Computed values

PtNiAl2 (space group Fm-3m) by AM05 -> calculated electronic band gap 0.0 eV
LuScB₂O₆ (space group R3̄, No. 148), -0.5% uniaxial strain parallel to [0001] by CAM-B3LYP -> calculated electronic band gap 10.0 eV
TiAuAl (space group Immm, No. 71) by HSE06 -> calculated electronic band gap 0.0 eV
CsMgAuS₂ (space group Cmme, No. 67) by LDA -> calculated electronic band gap 2.1 eV